Relaxed structures from a DFT study of these cases:
- an As vacancy with added 2 H near the interface of Al2O3 on cation-terminated In0.5Ga0.5As(001)
- an As vacancy near the interface of Al2O3 on cation-terminated In0.5Ga0.5As(001)

They can include metastable forms and reference structures, such as a clean host or a free molecule. Learned potentials proposed many of the starting structures, and made any amorphous part.

A periodic cell (Al58As47Ga28H4In28O98, charge +1), relaxed in r2SCAN:
263
Lattice="11.849 0 0 0 11.7451 0 0.4268 0.5867 31.418" pbc="T T T"
In 6.507 5.64 0.023
In 0.479 0.1 0.081
Ga 9.08 3.139 0.108
O 7.882 10.589 0.158
Ga 2.673 3.311 0.264
In 11.421 6.592 0.287
In 6.128 0.043 0.49
Ga 2.9 9.136 0.844
Ga 8.973 9.261 0.879
As 4.386 4.723 1.526
As 7.65 1.798 1.664
As 10.249 4.695 1.669
As 1.689 1.652 1.834
As 1.543 7.441 1.831
As 7.526 7.451 1.756
As 10.558 10.759 1.897
As 4.409 10.59 2.006
In 5.918 3.237 3.092
In 11.883 3.184 3.126
Ga 9.019 0.339 3.231
Ga 3.086 6.045 3.2
Ga 8.868 6.045 3.255
In 5.983 8.929 3.297
In 0.076 9.079 3.332
Ga 2.997 0.304 3.404
As 1.673 4.588 4.641
As 7.633 10.502 4.621
As 4.456 1.751 4.721
As 10.305 1.804 4.724
As 7.513 4.593 4.705
As 4.323 7.543 4.733
As 10.286 7.532 4.683
As 1.681 10.503 4.807
In 6.026 0.187 6.137
In 11.915 6.066 6.128
Ga 8.939 9.027 6.138
In 11.874 0.262 6.172
Ga 3.02 3.155 6.161
Ga 8.912 3.183 6.193
In 5.95 6.082 6.181
Ga 3.011 9.014 6.235
As 1.662 1.687 7.644
As 7.581 1.674 7.64
As 4.356 4.608 7.643
As 10.297 4.632 7.643
As 1.637 7.521 7.647
As 7.552 7.579 7.619
As 4.418 10.475 7.634
As 10.291 10.492 7.615
Ga 3.028 0.176 9.078
Ga 8.944 0.205 9.096
In 5.965 3.137 9.091
In 11.901 3.153 9.115
Ga 2.983 6.038 9.11
Ga 8.905 6.101 9.08
In 5.955 8.995 9.147
In 11.869 9.001 9.078
As 4.391 1.638 10.546
As 1.658 10.429 10.533
As 10.309 1.662 10.573
As 1.637 4.61 10.615
As 7.521 4.647 10.564
As 4.362 7.463 10.59
As 10.278 7.533 10.553
As 7.572 10.485 10.57
In 6.015 0.232 12.044
Ga 3.038 3.084 12.002
Ga 8.931 3.192 11.972
Ga 2.943 8.886 12.008
Ga 8.908 8.988 12.007
In 11.94 11.913 12
In 11.853 6.089 12.066
In 5.917 6.032 12.154
As 4.35 10.398 13.35
As 10.333 10.429 13.43
As 1.623 1.696 13.473
As 7.61 1.772 13.489
As 10.267 4.578 13.52
As 7.6 7.511 13.539
As 4.299 4.489 13.602
As 1.569 7.506 13.619
Ga 2.979 11.857 14.728
Ga 9.126 0.327 14.776
In 5.974 9.065 14.874
In 12.042 3.337 15.033
In 11.667 8.85 15.04
In 6.007 3.172 15.057
Ga 9.03 6.099 15.053
In 2.243 5.34 15.16
As 7.72 10.593 16.097
As 4.716 1.152 16.243
As 1.564 10.513 16.203
As 4.487 7.515 16.37
As 10.457 1.652 16.462
As 7.655 4.566 16.567
As 10.428 7.29 16.751
Ga 8.874 9.012 17.501
Ga 3.042 9.107 17.498
Ga 2.543 6.143 17.718
H 1.306 2.778 17.782
In 6.459 6.557 17.77
Ga 8.966 2.92 17.969
In 6.651 11.917 18.026
In 0.291 11.957 17.951
Ga 3.658 1.911 18.137
O 1.699 7.784 18.143
O 1.645 2.229 18.516
O 7.436 8.239 18.474
O 7.975 1.577 18.941
O 4.463 3.303 19.014
H 9.812 3.77 18.983
O 3.189 10.068 18.984
O 8.761 10.299 19.072
H 11.77 4.683 19.207
O 3.422 5.969 19.463
Al 0.91 8.283 19.601
O 3.966 0.901 19.682
O 0.729 4.636 19.745
O 5.923 10.592 19.694
Al 4.72 4.814 19.795
O 6.118 5.885 19.796
O 11.344 9.293 19.763
Al 7.29 9.421 19.789
O 11.688 11.767 19.97
Al 10.173 10.712 20.12
Al 4.131 10.911 20.113
Al 1.196 2.923 20.166
O 11.837 7.082 20.6
Al 4.447 2.318 20.74
Al 8.048 1.52 20.762
O 11.487 2.546 20.815
O 2.256 8.318 20.808
O 6.314 2.246 20.942
Al 3.157 6.86 20.965
O 9.62 0.565 21.129
O 2.635 3.005 21.111
O 7.178 8.319 21.222
Al 0.475 5.599 21.285
O 4.779 4.08 21.423
Al 6.254 6.771 21.355
Al 10.923 8.453 21.413
O 9.536 9.662 21.439
O 8.6 3.154 21.519
Al 11.451 0.876 21.654
O 3.269 10.639 21.757
O 2.161 5.674 21.888
O 4.589 6.958 21.934
O 7.402 11.972 21.947
Al 10.319 3.33 21.974
Al 6.808 3.73 21.966
O 4.363 1.191 22.225
O 10.956 4.979 22.204
Al 2.182 9.285 22.323
O 1.302 0.984 22.361
O 6.959 5.498 22.377
Al 3.096 4.152 22.469
O 9.862 7.47 22.481
Al 8.454 8.644 22.537
O 0.358 9.148 22.475
Al 6.046 1.1 22.672
Al 9.023 11.538 22.827
Al 2.894 12.067 22.855
O 10.905 11.492 23.037
O 11.068 2.363 23.246
O 6.562 2.731 23.399
Al 10.263 6.105 23.508
O 2.879 8.13 23.534
O 1.629 3.813 23.598
O 4.184 4.809 23.721
O 8.577 10.03 23.712
Al 1.102 2.1 23.803
Al 11.87 10.291 23.817
Al 3.835 6.62 23.852
O 7.627 7.75 23.86
O 8.889 1.231 23.953
O 1.868 10.416 23.988
Al 7.237 6.066 24.085
O 8.949 5.228 24.241
O 6.234 0.486 24.408
O 2.825 1.326 24.36
O 11.776 6.409 24.402
Al 7.385 1.807 24.643
Al 1.197 5.164 24.747
O 5.346 6.897 24.694
Al 10.355 1.725 24.922
Al 2.446 9.029 25.013
Al 8.21 8.987 25.128
O 12.134 1.482 25.234
Al 5.074 4.595 25.244
O 2.642 6.021 25.23
O 11.067 9.606 25.217
O 6.814 4.813 25.257
O 6.403 9.589 25.41
O 9.525 7.601 25.541
Al 8.569 4.186 25.717
Al 11.442 7.823 25.697
O 10.284 3.412 25.771
Al 3.714 1.461 25.904
Al 5.443 8.209 25.905
Al 6.117 11.255 25.89
O 4.666 3.006 25.968
O 7.875 2.567 26.091
O 1.291 8.369 26.143
O 3.762 8.802 26.135
O 9.778 0.538 26.28
O 1.077 4.338 26.309
O 4.596 11.809 26.549
O 8.64 9.736 26.709
Al 10.325 10.546 26.707
Al 0.767 1.082 26.855
O 4.559 5.365 26.86
Al 2.658 5.139 27.031
O 11.194 6.604 27.037
O 6.638 7.484 27.05
O 2.423 1.514 27.139
Al 11.453 3.704 27.104
Al 9.425 6.687 27.055
O 12.125 11.205 27.055
O 6.976 12.096 27.224
O 8.765 5.08 27.256
Al 8.494 1.311 27.398
Al 2.636 8.144 27.536
Al 4.888 3.676 27.745
O 11.566 2.1 27.865
O 1.954 6.505 27.954
Al 7.672 8.862 28.044
Al 5.647 6.348 28.088
O 3.141 3.843 28.209
O 10.86 9.47 28.205
O 4.22 7.596 28.308
O 6.299 4.634 28.441
O 6.084 9.716 28.416
Al 5.446 12.129 28.387
O 4.94 2.111 28.481
O 8.829 2.701 28.542
Al 12.151 6.244 28.451
O 8.903 7.492 28.465
O 2.002 9.553 28.639
Al 0.401 10.436 28.613
Al 8.043 4.25 28.726
O 11.793 4.53 28.69
Al 3.107 1.978 28.786
O 9.265 12.081 28.839
Al 10.602 1.428 29.245
O 3.74 11.921 29.163
Al 5.212 8.571 29.402
Al 10.025 8.5 29.47
O 8.47 9.531 29.518
O 6.19 7.113 29.72
O 11.471 7.218 29.678
O 11.784 11.788 29.712
Al 3.048 10.481 29.754
Al 8.11 11.183 29.819
O 6.543 12.03 29.849
O 1.723 2.149 29.91
Al 0.651 3.558 30.043
O 8.325 4.767 30.439
O 10.903 2.7 30.569
O 4.184 9.362 30.558
H 4.11 3.229 30.689
O 1.509 4.668 31.082
O 10.455 8.804 31.197
O 2.132 10.751 31.226

A periodic cell (Al58As47Ga28H4In28O98, charge +1), relaxed in r2SCAN:
263
Lattice="11.849 0 0 0 11.7451 0 0.4268 0.5867 31.418" pbc="T T T"
In 6.52 5.635 0.026
In 0.471 0.112 0.068
Ga 9.093 3.143 0.11
O 7.886 10.598 0.149
Ga 2.673 3.316 0.256
In 11.433 6.596 0.282
In 6.134 0.053 0.48
Ga 2.901 9.154 0.846
Ga 8.979 9.271 0.868
As 4.388 4.731 1.523
As 7.653 1.807 1.662
As 10.256 4.705 1.668
As 7.534 7.461 1.75
As 1.688 1.66 1.828
As 1.548 7.454 1.83
As 10.559 10.773 1.891
As 4.415 10.606 2.004
In 0.043 3.198 3.122
In 5.922 3.249 3.086
Ga 9.023 0.352 3.226
Ga 3.096 6.06 3.193
Ga 8.876 6.059 3.25
In 5.988 8.941 3.288
In 0.078 9.095 3.322
Ga 3.001 0.321 3.397
As 1.68 4.607 4.636
As 7.636 10.517 4.615
As 4.459 1.767 4.717
As 10.309 1.82 4.717
As 7.518 4.608 4.699
As 4.328 7.56 4.73
As 10.291 7.55 4.677
As 1.683 10.518 4.8
In 6.031 0.205 6.128
In 11.926 6.091 6.119
Ga 8.943 9.045 6.129
In 11.879 0.28 6.163
Ga 3.028 3.177 6.154
Ga 8.917 3.201 6.185
In 5.957 6.099 6.173
Ga 3.015 9.032 6.228
As 1.666 1.712 7.632
As 7.587 1.691 7.632
As 4.363 4.628 7.64
As 10.305 4.658 7.629
As 1.642 7.542 7.648
As 7.556 7.599 7.612
As 4.419 10.498 7.624
As 10.294 10.513 7.606
Ga 3.034 0.206 9.063
Ga 8.948 0.223 9.088
In 5.973 3.154 9.083
In 11.909 3.184 9.098
Ga 2.993 6.06 9.109
Ga 8.916 6.125 9.066
In 5.954 9.014 9.132
In 11.872 9.03 9.072
As 4.4 1.654 10.541
As 7.539 4.665 10.547
As 10.28 7.561 10.546
As 1.656 10.475 10.52
As 10.316 1.693 10.554
As 1.647 4.625 10.611
As 4.366 7.493 10.586
As 7.566 10.505 10.558
In 6.019 0.247 12.047
In 11.951 0.225 11.992
Ga 3.053 3.1 11.999
Ga 8.939 3.206 11.962
In 11.866 6.118 12.047
Ga 2.94 8.935 11.985
Ga 8.898 9.011 11.996
In 5.935 6.048 12.128
As 4.355 10.411 13.352
As 10.3 10.505 13.389
As 1.654 1.714 13.493
As 7.61 1.796 13.482
As 10.287 4.601 13.498
As 7.604 7.522 13.537
As 4.318 4.519 13.575
As 1.564 7.568 13.583
Ga 9.102 0.355 14.798
Ga 2.992 11.853 14.755
In 11.642 8.933 14.947
In 5.897 8.983 14.881
In 6.017 3.208 15.036
In 0.269 3.438 14.998
Ga 9.028 6.084 15.028
In 2.353 5.483 15.203
As 7.662 10.581 16.071
As 4.719 1.192 16.239
As 1.543 10.517 16.235
As 4.378 7.377 16.34
As 10.478 1.722 16.435
As 7.666 4.579 16.562
As 10.418 7.367 16.68
Ga 3.058 9.056 17.435
Ga 8.838 9.038 17.49
H 0.708 7.589 17.561
H 1.309 2.785 17.799
In 6.406 6.529 17.767
Ga 8.971 2.916 17.991
In 6.626 11.917 18.017
In 0.26 12.019 17.958
Ga 3.644 1.917 18.137
Ga 2.112 5.49 18.198
O 1.476 7.674 18.183
O 7.373 8.244 18.42
O 1.651 2.213 18.513
O 7.972 1.544 18.922
O 4.436 3.305 19.035
H 9.73 3.759 19.047
O 3.183 9.93 18.977
O 8.751 10.261 19.084
O 3.454 5.982 19.541
O 3.95 0.864 19.656
O 0.956 4.698 19.703
Al 0.906 8.33 19.731
O 5.889 10.565 19.669
Al 4.737 4.806 19.833
O 6.134 5.877 19.805
O 11.32 9.293 19.801
Al 7.259 9.401 19.77
O 11.689 11.753 19.966
Al 1.233 3.018 20.145
Al 10.162 10.714 20.137
Al 4.097 10.868 20.085
Al 4.441 2.285 20.75
O 11.853 7.107 20.675
Al 8.053 1.504 20.75
O 11.533 2.563 20.786
O 2.292 8.308 20.834
O 6.318 2.21 20.924
Al 3.183 6.847 21.044
O 9.632 0.57 21.114
O 2.665 2.96 21.147
Al 0.513 5.559 21.191
O 7.189 8.309 21.207
O 4.82 4.053 21.443
Al 6.277 6.758 21.37
O 8.604 3.137 21.503
Al 10.902 8.455 21.461
O 9.53 9.685 21.48
Al 11.469 0.892 21.644
O 3.249 10.627 21.736
Al 10.336 3.326 21.924
O 7.417 11.938 21.928
Al 6.803 3.705 21.954
O 2.177 5.684 21.963
O 4.629 6.962 21.981
O 4.385 1.141 22.213
O 10.986 4.969 22.153
O 1.306 0.955 22.371
O 6.99 5.475 22.37
Al 2.188 9.283 22.357
Al 3.096 4.134 22.494
O 9.838 7.465 22.497
O 0.365 9.156 22.484
Al 8.435 8.645 22.551
Al 6.066 1.066 22.662
Al 9.033 11.511 22.818
Al 2.904 12.061 22.847
O 10.907 11.491 23.034
O 11.07 2.35 23.211
O 6.572 2.703 23.385
Al 10.302 6.069 23.456
O 1.63 3.795 23.614
O 2.887 8.125 23.553
O 4.19 4.795 23.732
O 8.56 10.021 23.733
Al 1.11 2.086 23.793
Al 11.878 10.304 23.828
O 8.891 1.213 23.941
Al 3.827 6.601 23.869
O 7.596 7.737 23.859
O 1.88 10.408 24
Al 7.301 6.033 24.066
O 8.99 5.214 24.227
O 2.843 1.328 24.348
O 6.248 0.463 24.402
O 11.772 6.401 24.402
Al 7.391 1.792 24.636
Al 1.195 5.155 24.743
O 5.316 6.856 24.749
Al 10.36 1.707 24.896
Al 2.444 9.02 25.033
Al 8.193 8.973 25.144
O 12.135 1.46 25.215
O 2.639 6.007 25.245
O 11.063 9.6 25.214
Al 5.094 4.643 25.257
O 6.846 4.809 25.25
O 6.387 9.57 25.424
O 9.5 7.605 25.559
Al 8.591 4.17 25.709
Al 11.43 7.814 25.691
O 10.294 3.392 25.756
Al 3.726 1.478 25.893
Al 5.43 8.19 25.929
Al 6.116 11.244 25.888
O 4.678 3.028 25.967
O 7.883 2.555 26.085
O 1.281 8.358 26.151
O 3.755 8.801 26.16
O 9.78 0.527 26.268
O 1.072 4.336 26.311
O 4.6 11.82 26.542
O 8.629 9.735 26.72
Al 10.319 10.538 26.705
Al 0.768 1.075 26.843
O 4.564 5.369 26.889
Al 2.655 5.134 27.031
O 11.186 6.6 27.035
O 2.423 1.516 27.123
Al 11.45 3.697 27.097
Al 9.418 6.68 27.062
O 6.636 7.479 27.074
O 12.125 11.199 27.053
O 6.975 12.089 27.221
O 8.781 5.061 27.254
Al 8.499 1.296 27.384
Al 2.629 8.138 27.553
Al 4.891 3.676 27.745
O 11.57 2.094 27.856
O 1.951 6.498 27.962
Al 5.647 6.343 28.111
Al 7.67 8.854 28.054
O 3.138 3.836 28.207
O 10.855 9.468 28.206
O 4.215 7.595 28.328
O 6.312 4.625 28.448
Al 12.145 6.238 28.446
O 6.087 9.715 28.432
Al 5.444 12.13 28.38
O 4.938 2.11 28.48
O 8.856 2.686 28.54
O 8.901 7.481 28.477
Al 0.392 10.439 28.615
Al 8.056 4.236 28.723
O 11.785 4.525 28.686
O 1.992 9.55 28.65
Al 3.104 1.975 28.772
O 9.262 12.066 28.824
Al 10.581 1.44 29.23
O 3.736 11.919 29.152
Al 5.21 8.572 29.415
Al 10.026 8.495 29.472
O 8.469 9.521 29.53
O 6.185 7.111 29.737
O 11.469 7.211 29.677
O 11.773 11.795 29.707
Al 3.043 10.484 29.753
Al 8.105 11.177 29.809
O 6.542 12.035 29.844
O 1.728 2.15 29.907
Al 0.652 3.558 30.035
O 8.336 4.759 30.436
O 10.906 2.699 30.569
O 4.181 9.37 30.566
H 4.12 3.243 30.688
O 1.507 4.67 31.077
O 10.467 8.81 31.196
O 2.133 10.766 31.228

A periodic cell (Al58As47Ga28H4In28O98, charge +1), relaxed in r2SCAN:
263
Lattice="11.849 0 0 0 11.7451 0 0.4268 0.5867 31.418" pbc="T T T"
In 6.534 5.653 0.021
In 0.494 0.115 0.076
Ga 9.105 3.153 0.103
O 7.907 10.611 0.151
Ga 2.692 3.327 0.255
In 11.447 6.616 0.281
In 6.154 0.068 0.481
Ga 2.925 9.163 0.849
Ga 9 9.286 0.871
As 4.409 4.749 1.52
As 7.674 1.824 1.662
As 10.278 4.719 1.663
As 1.714 1.676 1.832
As 1.569 7.469 1.831
As 7.556 7.477 1.751
As 10.581 10.789 1.893
As 4.438 10.622 2.004
In 0.076 3.226 3.124
In 5.951 3.276 3.084
Ga 9.051 0.377 3.225
Ga 3.126 6.084 3.191
Ga 8.906 6.079 3.248
In 6.02 8.967 3.291
In 0.111 9.119 3.324
Ga 3.033 0.345 3.401
As 1.718 4.639 4.64
As 7.668 10.545 4.618
As 4.494 1.796 4.719
As 10.34 1.846 4.714
As 7.549 4.633 4.699
As 4.357 7.585 4.73
As 10.323 7.576 4.677
As 1.714 10.546 4.802
In 6.074 0.245 6.133
In 0.123 6.134 6.122
Ga 8.984 9.079 6.13
In 11.915 0.315 6.162
Ga 3.072 3.215 6.157
Ga 8.955 3.23 6.185
In 5.995 6.132 6.172
Ga 3.053 9.065 6.228
As 7.632 1.726 7.645
As 1.7 1.758 7.623
As 10.354 4.689 7.618
As 7.598 7.632 7.607
As 4.457 10.537 7.619
As 10.333 10.552 7.612
As 4.416 4.661 7.652
As 1.679 7.591 7.662
Ga 3.074 0.26 9.043
Ga 8.975 6.163 9.05
Ga 8.999 0.265 9.106
In 6.034 3.197 9.109
In 11.951 3.225 9.102
Ga 3.043 6.106 9.107
In 6.008 9.066 9.121
In 11.919 9.093 9.093
As 4.44 1.685 10.533
As 10.317 7.603 10.54
As 1.684 10.582 10.527
As 10.374 1.736 10.579
As 1.692 4.671 10.606
As 7.647 4.695 10.554
As 4.419 7.552 10.572
As 7.614 10.546 10.567
Ga 2.996 9.035 11.933
Ga 3.088 3.131 11.982
Ga 9.033 3.246 12.024
In 11.905 6.165 12.034
Ga 8.954 9.056 12.003
In 0.163 0.325 12.072
In 6.064 0.294 12.052
In 6.034 6.107 12.071
As 4.394 10.467 13.35
As 10.339 10.551 13.408
As 7.646 1.837 13.499
As 4.442 4.55 13.463
As 7.659 7.563 13.542
As 1.591 7.703 13.485
As 1.723 1.83 13.583
As 10.419 4.643 13.576
Ga 9.098 0.366 14.824
Ga 3.061 11.911 14.787
In 5.907 8.996 14.859
In 2.599 5.724 14.99
Ga 9.081 6.12 15.023
In 11.74 9.039 14.975
In 6.021 3.225 15.051
In 0.427 3.598 15.204
As 7.626 10.619 16.094
As 4.693 1.282 16.309
As 4.378 7.401 16.345
As 1.594 10.619 16.276
As 10.522 1.721 16.406
As 7.701 4.603 16.55
As 10.442 7.435 16.671
H 0.83 7.622 17.46
Ga 3.006 9.044 17.45
Ga 8.83 9.079 17.48
In 6.411 6.531 17.74
Ga 8.954 2.851 17.926
In 0.361 0.445 18.017
Ga 11.565 4.764 17.963
In 6.537 11.954 18.044
O 1.526 7.809 18.122
Ga 3.459 1.903 18.182
O 7.38 8.238 18.406
O 1.651 2.071 18.616
O 7.976 1.55 18.922
H 9.828 3.807 18.893
O 4.408 3.268 19.027
O 3.317 9.862 18.989
O 8.769 10.246 19.073
H 2.491 5.436 19.335
O 4.041 0.825 19.649
O 3.343 5.88 19.561
O 0.872 4.631 19.702
Al 0.871 8.272 19.68
O 5.944 10.569 19.699
Al 4.719 4.75 19.818
O 6.028 5.915 19.767
O 11.298 9.242 19.8
Al 7.285 9.39 19.767
O 11.699 11.703 19.984
Al 1.247 2.918 20.112
Al 10.176 10.685 20.121
Al 4.146 10.847 20.101
O 11.826 7.043 20.632
Al 4.454 2.257 20.729
Al 8.058 1.488 20.752
O 11.524 2.529 20.798
O 2.245 8.292 20.813
O 6.328 2.197 20.923
O 9.629 0.55 21.107
Al 3.133 6.847 21.073
O 2.671 2.963 21.151
Al 0.482 5.508 21.205
O 7.186 8.285 21.197
Al 6.251 6.751 21.35
O 4.837 4.038 21.436
Al 10.892 8.422 21.441
O 8.609 3.127 21.491
O 9.518 9.662 21.467
Al 11.477 0.849 21.621
O 3.255 10.607 21.741
Al 10.337 3.287 21.941
O 2.145 5.651 21.95
O 7.419 11.933 21.94
Al 6.799 3.693 21.95
O 4.602 6.944 21.951
O 4.387 1.137 22.217
O 10.962 4.94 22.169
O 6.979 5.472 22.346
Al 2.164 9.276 22.339
O 1.308 0.944 22.367
Al 3.088 4.108 22.497
O 9.831 7.439 22.486
Al 8.432 8.628 22.544
O 0.343 9.118 22.482
Al 6.066 1.058 22.667
Al 9.036 11.5 22.813
Al 2.907 12.051 22.838
O 10.909 11.473 23.023
O 11.074 2.345 23.24
O 6.577 2.697 23.386
Al 10.286 6.053 23.464
O 2.865 8.096 23.529
O 1.63 3.777 23.625
O 4.184 4.786 23.727
O 8.567 10.006 23.727
Al 1.099 2.067 23.793
Al 11.862 10.275 23.819
O 8.899 1.2 23.943
Al 3.814 6.586 23.885
O 7.597 7.728 23.856
O 1.861 10.379 23.987
Al 7.279 6.027 24.056
O 8.969 5.202 24.227
O 6.248 0.459 24.408
O 2.839 1.3 24.351
O 11.762 6.382 24.404
Al 7.4 1.781 24.634
Al 1.185 5.137 24.747
O 5.317 6.862 24.726
Al 10.361 1.704 24.908
Al 2.432 8.996 25.015
Al 8.196 8.964 25.139
O 12.136 1.452 25.227
O 6.83 4.8 25.243
O 2.629 5.996 25.242
O 11.058 9.588 25.217
Al 5.086 4.606 25.252
O 6.391 9.567 25.418
O 9.499 7.593 25.556
Al 8.581 4.167 25.712
Al 11.423 7.801 25.691
O 10.289 3.391 25.77
Al 3.723 1.454 25.895
Al 5.431 8.188 25.915
Al 6.123 11.239 25.893
O 4.672 3.006 25.969
O 7.881 2.55 26.083
O 1.276 8.344 26.146
O 3.748 8.783 26.139
O 9.78 0.524 26.277
O 1.071 4.326 26.319
O 4.605 11.805 26.55
O 8.629 9.728 26.717
Al 10.319 10.533 26.705
Al 0.771 1.066 26.849
O 4.559 5.356 26.876
Al 2.651 5.124 27.035
O 11.18 6.592 27.039
O 2.426 1.503 27.13
Al 11.449 3.689 27.106
Al 9.411 6.676 27.064
O 6.632 7.475 27.064
O 12.126 11.19 27.056
O 6.982 12.084 27.227
O 8.763 5.064 27.252
Al 8.501 1.299 27.393
Al 2.627 8.131 27.544
Al 4.889 3.667 27.747
O 11.575 2.087 27.865
O 1.949 6.491 27.961
Al 5.643 6.339 28.101
Al 7.667 8.854 28.051
O 3.138 3.828 28.21
O 10.853 9.465 28.207
O 4.214 7.591 28.319
Al 12.143 6.234 28.449
O 6.081 9.715 28.422
Al 5.45 12.12 28.384
O 4.943 2.102 28.484
O 8.836 2.691 28.542
O 6.302 4.624 28.45
O 8.897 7.481 28.478
O 1.995 9.541 28.65
Al 0.394 10.428 28.616
Al 8.047 4.24 28.725
O 11.787 4.521 28.693
Al 3.109 1.964 28.775
O 9.273 12.071 28.834
Al 10.606 1.422 29.244
O 3.74 11.911 29.155
Al 5.209 8.569 29.405
Al 10.024 8.495 29.472
O 8.465 9.522 29.53
O 6.188 7.113 29.727
O 11.467 7.21 29.679
O 11.79 11.784 29.715
Al 3.045 10.476 29.753
Al 8.115 11.18 29.814
O 6.548 12.028 29.849
O 1.737 2.146 29.914
Al 0.664 3.558 30.039
O 8.342 4.771 30.435
O 10.917 2.697 30.571
O 4.188 9.366 30.563
H 4.139 3.258 30.686
O 1.522 4.672 31.074
O 10.481 8.826 31.19
O 2.148 10.767 31.233
